formula; symmetry; case; method; remark; top optical phonon [cm-1]
Rb2SrMgBi2; P-4m2; on the lattice of Cs2SrMgBi2; AM05; without LO-TO splitting; 169
TaVGe; P-62m; -; MACE-MPA-0 (machine-learned potential); without LO-TO splitting; 297
Ni₅SiAs; P4/mmm; -; MACE-MPA-0 (machine-learned potential); without LO-TO splitting; 300
tungsten nitride W₃N; P6₃22; -; DFT (PBEsol); without LO-TO splitting; 638